| Formula | Space group | Method | Volume [Å³ per atom] |
|---|---|---|---|
| Ge2NbO6 | Pc | r2SCAN | 10.1 |
| Sn2GeO6 | P42/mnm | r2SCAN+rVV10 | 11.0 |